DFT results

With r²SCAN+rVV10, we obtain for the reaction GeH3SiH3(g) → GeH2SiH3* + H* (dissociative adsorption) at the two atoms of one dimer (bare Si and bare Si) on otherwise H-covered Si(001)-2×1 (2.36 nm² cell) a Δμz per cell at the TS relative to the surface before reaction (z along the outward normal) of 0.37 e Å, a Hirshfeld charge Q_Hirsh (reacting Ge, TS) of 0.24 e, a Hirshfeld charge Q_Hirsh (reacting H, TS) of -0.06 e and a change in the outward cell dipole on forming the adsorbed products, relative to the surface before the step of 0.08 e Å.
With ωB97M-V//r²SCAN+rVV10, we obtain for the ligand transfer F* + SiCl4 → Cl* + SiFCl3, which hands Cl to a top In atom (originally bonded to 6 F; already with 1 Cl in place of as many F) on InF₃(01-12) surface (1.17 nm² cell) (remark: r2SCAN+rVV10 missed its lab check on barriers; a lower path may exist) a reaction barrier with respect to the adsorbed reactant of 0.70 eV and a transition-state energy relative to the separated reactants of 0.21 eV.